grain boundary diffusion of Zn in bcc Mo along the Σ5(210)[001] symmetric tilt boundary / DFT (PBEsol) (remark: the same calculation in r2SCAN missed its lab check) / migration barrier of the pair of substitutional Zn and a vacancy on Mo sites (along [001]) 2.41 eV